Simulation summary

At the HSE06 on r2SCAN geometries level, an O atom (bonded to 1 In, 2 Ga and 1 Zn at 1.95 to 2.24 Å) in amorphous InGaZnO4 (cooled at 3 K/ps) (defect-free, quenched sample 3) (remark: such values missed their lab check; a learned potential made the glass) shows a quadrupole coupling C_Q of ¹⁷O of -2.58 MHz.
According to r2SCAN+rVV10, a free-standing (100) film of 6 cation layers cut from polar orthorhombic (Pca21) HfO2 (polar axis c, 1×2 cell, bare, doped with 2 La for Hf and 1 O vacancy per 51 Å² cell, dopants in the middle layers) (remark: not checked against measurements; the doped film is only metastable) has a solution energy (taking up hexagonal La2O3 and giving off monoclinic HfO2) of 0.987 eV per La and a magnitude of the change on doping in the vacuum-level step of 0.80 eV.
According to r2SCAN on r2SCAN+rVV10 geometries, arsenic-doped 2H-MoTe2 (P63/mmc) at a doping level of 5.4×10²⁰ atoms/cm³ (2.08% Te-site substitution) (bulk layered crystal, periodic array of neutral dopants, at the undoped r2SCAN+rVV10 lattice, no spin-orbit coupling) (remark: the same calculation in HSE06 missed its lab check) has an optical effective mass along c (undoped host with as many holes in rigid bands) of 2.08 m_e and an optical effective mass perpendicular to c (undoped host with as many holes in rigid bands) of 1.04 m_e.
According to scalar-relativistic MP2, a pair of neutral He and Bi atoms in vacuum (lowest electronic state found, relative to the separate atoms) (remark: not checked against measurements) has an interaction energy (0.35 Å apart) of 779.4 eV, an interaction energy (0.4 Å apart) of 554.0 eV, an interaction energy (0.45 Å apart) of 403.1 eV and an interaction energy (0.5 Å apart) of 300.0 eV.